Calculated properties

| formula | case | functional | mean distance from N to 4 Ga neighbours (for the defect's N, 64-site cell, one k-point) [Å] |
|---|---|---|---|
| cubic GaAs | N substitutional on As (N$_{\mathrm{As}}$), tetrahedral T$_d$ center with net charge 0 | PBEsol at r²SCAN's lattice | 2.073 |